DFT results

Compound; Symmetry; Theory; Electron band mass [m_e]
KNa2AgCl4; Cmcm, no. 63; r²SCAN+rVV10; 0.49
Na3Ca4(PO4)3(TeO3); P63, no. 173; r2SCAN; 2.20
Na2MgCdCl6; R3, no. 146; r2SCAN; 0.54
Cs3AgCr2O8; P-3m1; r2SCAN; 7.20
CdZnO2; Pna21, no. 33; r2SCAN; 0.13
YSnO2N; P63cm; r2SCAN; 0.37
SnWF5; C2/c, no. 15; r²SCAN+U; 0.70
RbSO3F; Pnma; r2SCAN; 0.57
Sr2AlSiP; P21/m, no. 11; r²SCAN+rVV10; 0.50
Ba3TbInS6; R-3c; r²SCAN+rVV10; 0.68
NaBiTe2; R-3m; r²SCAN+rVV10; 0.19
KAgInF6; C2; r2SCAN; 24.00
C13H11N3O3; Pc, no. 7; r²SCAN+rVV10; 2.40
sodium ferrate (Na2FeO4); Cmcm, no. 63; r²SCAN+U; 5.40
C18H13NO; C2/c, no. 15; r²SCAN+rVV10; 3.10
AcZnIO6; P312, no. 149; r2SCAN; 0.57